First-principles data

r2SCAN+D3(BJ) predicts that Te substituting for Sb in In4AlP3Sb2 in I-4m2 (1 in 6) has a substitution energy of 0.50 eV.
r2SCAN+D3(BJ) gives a freestanding sheet of PbZnTe2 in R3m, rhombohedral (1 monolayer) (remark: doubtful) an ionisation energy of 5.80 eV.
r²SCAN gives Ca substituting for Er in ErPd2Si2 in I4/mmm (1 in 5) a substitution energy of 0.03 eV.
HSE06 gives a neutral Te vacancy (next to 1 Cd, 1 Hg and 2 Mg) in Mg2Cd2HgTe5 in C2 (30-atom cell, from the pure elements) a formation energy of 2.42 eV.
r²SCAN predicts that neutral antisite Al on the Ag sublattice in TiCoAgAl in P4mm, tetragonal (32-atom supercell, referenced to the pure elements) (remark: doubtful: the cells may be in different spin or electronic states, so their differences needn't come from the stated change) has a formation energy of -1.26 eV.
DSH gives Ba3NiGe2O8 in P-3m1, trigonal a theoretical HOMO-LUMO gap of 6.715 eV and a highest spin magnetic moment among all atomic sites of 1.869 Bohr magnetons.
r²SCAN predicts that Pt substituting for Ag (next to 3 La and 6 Mg) in MgLaAg in P31m (1 in 9) has a substitution energy of -1.84 eV.
r2SCAN+SOC gives the (110) facet of MgYPdAu in F-43m, cubic (t_film = 4.8 Å) (remark: doubtful: it includes the strain energy of another functional's geometry) a specific surface energy of 1.01 J/m^2.
r²SCAN predicts that Re substituting for Mn in YMnCo4 in F-43m (1 in 4) has a density of states within about 0.4 eV of the Fermi energy of 0.855 states/eV per atom, a spin polarization ratio near the Fermi energy of -56.49 % and a highest spin magnetic moment among all atomic sites of 3.979 Bohr magnetons.
PBEsol predicts that Sc4AgCu in P4/mmm has a formation enthalpy of -0.15 eV per atom.
r²SCAN predicts that a neutral Fe-on-Co antisite in Fe6CoSi in P4/mmm (32-atom cell) has a mean outward NN displacement Δr around the defect of 0.012 Å and a greatest distance moved by any host atom of 0.012 Å.
r²SCAN gives an Ir substitutional on vanadium in A15 V3Sn (substitution level 1/24) a unit cell dimension a of 4.931 Å, a ⟨d⟩ from the doped site to its 14 NNs of 2.877 Å and a relative change in volume per atom of -0.239 %.